DFT results

MgSc$_2$Ge$_2$ (P4/mbm); DFT-HSE06; density of states within about 0.2 eV of the Fermi level 0.223 states/eV per atom
NbWMo$_2$C$_2$(001) (P2$_1$), 6.1 Å thick film; SOGGA; density of states within about 0.2 eV of the Fermi level 0.783 states/eV per atom
HfWTi$_2$O$_8$, slab cut parallel to the (100) plane, ~10 Å thick ({100} of the parent tetragonal lattice); DFT-PBEsol; density of states within about 0.2 eV of the Fermi level 0.343 states/eV per atom; spin polarisation near the Fermi level 21.50 %; largest spin moment on one atom 0.654 μB
CrCo$_3$, slab cut parallel to the (0001) plane, ca. 8 Å thick; mBEEF (remark: doubtful); density of states within about 0.2 eV of the Fermi level 0.832 states/eV per atom; spin polarisation near the Fermi level -51.55 %; largest spin moment on one atom 2.737 μB
Ti$_2$Co$_3$Si(10$\bar{1}$0) (P6$_3$/mmc), 8.3 Å thick film; DFT-HSE06; density of states within about 0.2 eV of the Fermi level 0.652 states/eV per atom
L21 TiCu$_2$Al(110), 4.2 Å thick film; DFT-HSE06; density of states within about 0.2 eV of the Fermi level 0.649 states/eV per atom
ScSnTe(101) (P4/nmm), 11.1 Å thick film; DFT (LDA) (remark: doubtful); density of states within about 0.2 eV of the Fermi level 0.611 states/eV per atom
Hf4AuS8 (F-43m), (001) surface, 10.4 Å film; DFT-HSE06; density of states within about 0.2 eV of the Fermi level 0.165 states/eV per atom
Ti$_4$C$_2$SbP(11$\bar{2}$0) (P$\bar{6}$m2), 6.3 Å thick film; DFT-PBEsol; density of states within about 0.2 eV of the Fermi level 0.564 states/eV per atom
Y$_3$Co$_2$Sn$_3$ (C2/m); SG4; density of states within about 0.2 eV of the Fermi level 0.664 states/eV per atom
Sc$_3$SeS$_2$(001) (Immm), 22.2 Å thick film; optB86b-vdW; density of states within about 0.2 eV of the Fermi level 0.657 states/eV per atom
ScIrGa(001) (Pnma), 7.5 Å thick film; DFT-HSE06; density of states within about 0.2 eV of the Fermi level 0.617 states/eV per atom
HfMn$_2$P$_2$(100) (I4/mmm), 7.6 Å thick film; DFT-PBEsol; density of states within about 0.2 eV of the Fermi level 0.903 states/eV per atom; spin polarisation near the Fermi level -26.03 %; largest spin moment on one atom 1.830 μB
Pd$_2$Au$_8$Ag(100) (C2/m), 14.0 Å thick film; optB88-vdW (remark: doubtful); density of states within about 0.2 eV of the Fermi level 0.338 states/eV per atom
HfCo$_4$As$_2$(100) (P4$_2$/mnm), 3.5 Å thick film; DFT-r2SCAN; density of states within about 0.2 eV of the Fermi level 0.675 states/eV per atom; spin polarisation near the Fermi level -51.85 %; largest spin moment on one atom 1.962 μB
Mg$_2$Y$_3$Ag(110) (P4/mmm), 7.8 Å thick film; BLYP; density of states within about 0.2 eV of the Fermi level 1.177 states/eV per atom